Calculated properties

V6IrAl (Pm-3), neutral V vacancy, 32-atom cell by r2SCAN → average outward displacement of the defect's nearest neighbors -0.006 angstrom, largest displacement of a host atom 0.127 angstrom
Ba2SrMgO (P4/mmm), neutral Ba-on-Mg antisite, 30-atom cell by r2SCAN → average outward displacement of the defect's nearest neighbors 0.062 angstrom, largest displacement of a host atom 0.097 angstrom
SnCuBa (P6₃/mmc, no. 194), v_{Ba}⁰, cell size N_atoms = 24 by r2SCAN → average outward displacement of the defect's nearest neighbors 0.020 angstrom, largest displacement of a host atom 0.103 angstrom
PdNa₂H₄ (I4/mmm, no. 139), v_{Pd}⁰, cell size N_atoms = 28 by r2SCAN → average outward displacement of the defect's nearest neighbors -0.611 angstrom, largest displacement of a host atom 2.242 angstrom
AgPt₂Y₅ (I4/mcm, no. 140), v_{Pt}⁰, cell size N_atoms = 32 by r2SCAN → average outward displacement of the defect's nearest neighbors 0.023 angstrom, largest displacement of a host atom 0.066 angstrom
Sn2Ge3SeTe4 (Cm), neutral Ge vacancy (site 3 of 3), 30-atom cell by r2SCAN+rVV10 → average outward displacement of the defect's nearest neighbors 0.042 angstrom, largest displacement of a host atom 0.164 angstrom
ZnMg₇O₈ (Pmmm, no. 47), v_{Mg}⁰ (site 3 of 4), cell size N_atoms = 32 by r2SCAN → average outward displacement of the defect's nearest neighbors 0.137 angstrom, largest displacement of a host atom 0.157 angstrom
Ni₅Pd₂Pt (Pmm2, no. 25), v_{Pt}⁰, cell size N_atoms = 32 by r2SCAN → average outward displacement of the defect's nearest neighbors -0.050 angstrom, largest displacement of a host atom 0.102 angstrom
Si5C7 (Pm), neutral C vacancy (site 5 of 7), 24-atom cell by r2SCAN (remark: doubtful: the result may have an error that comes from the set-up or the analysis) → average outward displacement of the defect's nearest neighbors 0.344 angstrom
SnSi₃ (P4̄m2, no. 115), v_{Si}⁰ (site 1 of 5), cell size N_atoms = 24 by r2SCAN → average outward displacement of the defect's nearest neighbors -0.240 angstrom, largest displacement of a host atom 0.329 angstrom
Ta4AuSiC2 (P-6m2), neutral Au vacancy, 32-atom cell by r2SCAN → average outward displacement of the defect's nearest neighbors -0.018 angstrom, largest displacement of a host atom 0.066 angstrom
Ti₅Te (Cmmm, no. 65), v_{Ti}⁰ (site 2 of 3), cell size N_atoms = 36 by r2SCAN → average outward displacement of the defect's nearest neighbors -0.024 angstrom, largest displacement of a host atom 0.209 angstrom
Ti₂NbBa₃O₉ (P3̄m1, no. 164), v_{Ba}⁰ (site 2 of 2), cell size N_atoms = 30 by r2SCAN → average outward displacement of the defect's nearest neighbors 0.022 angstrom, largest displacement of a host atom 0.267 angstrom
Zn₂Ca₂SiGe (P6̄m2, no. 187), v_{Ge}⁰, cell size N_atoms = 24 by r2SCAN → average outward displacement of the defect's nearest neighbors -0.064 angstrom, largest displacement of a host atom 0.064 angstrom
SnHfS₂ (R3̄m, no. 166), v_{Hf}⁰, cell size N_atoms = 36 by PBEsol → average outward displacement of the defect's nearest neighbors -0.025 angstrom, largest displacement of a host atom 0.217 angstrom
Ga₆P₄AsSb (Pm, no. 6), v_{P}⁰ (site 2 of 4), cell size N_atoms = 24 by r2SCAN → average outward displacement of the defect's nearest neighbors -0.137 angstrom, largest displacement of a host atom 0.539 angstrom
PdPt₂Y (P4/mmm, no. 123), v_{Y}⁰, cell size N_atoms = 32 by r2SCAN → average outward displacement of the defect's nearest neighbors -0.089 angstrom, largest displacement of a host atom 0.104 angstrom
Sc2RhGa8 (P4/mmm), neutral Ga vacancy (site 1 of 3), 33-atom cell by r2SCAN → average outward displacement of the defect's nearest neighbors -0.036 angstrom, largest displacement of a host atom 0.123 angstrom
VNi₂PO₇ (Cm, no. 8), Va_{O}⁰ (site 1 of 5), cell size N_atoms = 33 by r2SCAN (remark: doubtful) → average outward displacement of the defect's nearest neighbors 0.019 angstrom, largest displacement of a host atom 0.765 angstrom
Mg2Zn3S4Se (Imm2), neutral Zn-on-S antisite (site 4 of 4), 30-atom cell by r2SCAN → average outward displacement of the defect's nearest neighbors 0.043 angstrom, largest displacement of a host atom 0.527 angstrom
BiIn₂Au₂Sb (P4̄m2, no. 115), v_{In}⁰ (site 1 of 2), cell size N_atoms = 24 by r2SCAN → average outward displacement of the defect's nearest neighbors 0.067 angstrom, largest displacement of a host atom 0.255 angstrom
TiPd5Si (P4/mmm), neutral Pd-on-Si antisite, 28-atom cell by r2SCAN → average outward displacement of the defect's nearest neighbors 0.100 angstrom, largest displacement of a host atom 0.105 angstrom
Rh3NiAl4 (P4/mmm), neutral Rh-on-Al antisite (8-fold site), 32-atom cell by r2SCAN → average outward displacement of the defect's nearest neighbors 0.050 angstrom, largest displacement of a host atom 0.056 angstrom
CuNi₄La (P6̄m2, no. 187), v_{Cu}⁰, cell size N_atoms = 36 by r2SCAN → average outward displacement of the defect's nearest neighbors 0.004 angstrom, largest displacement of a host atom 0.252 angstrom